Simulation summary

rhombohedral Cs2B12Br12 [R-3] / at 0 K, the Pockels tensor / largest clamped Pockels coefficient r: 0.00 pm/V / clamped n³r over the permittivity along the field in the best direction: 0.00 pm/V / largest clamped n³r: 0.00 pm/V
rhombohedral AcRhF6 [R-3] / DFT (r2SCAN) / density: 7.21 g/cm³ / energy above competing phases: 1 meV/atom / cohesive energy: 4.97 eV/atom
trigonal K3HBr2 [P-3m1] / r2SCAN+rVV10 / formation energy: -1.40 eV/atom
α-LiSiON / r2SCAN+D4 / density: 2.79 g/cm³ / energy above competing phases: -13 meV/atom
cubic Ca3PN [Pm-3m] / DFT (r2SCAN) / density: 2.64 g/cm³ / energy above competing phases: 28 meV/atom / cohesive energy: 4.10 eV/atom
TlAlO2 [Pna21] / at 0 K, r2SCAN / largest clamped Pockels coefficient r: 3.26 pm/V / largest clamped n³r: 32.7 pm/V / clamped n³r over the permittivity along the field in the best direction: 1.26 pm/V
cubic Zr4TcOs3 [Im-3m] / DFT (r2SCAN) / magnetic moment: 0.00 μB/atom
Li7Cr2O6F3 [C2/m] / r2SCAN+U / density: 3.42 g/cm³ / energy above competing phases: 14 meV/atom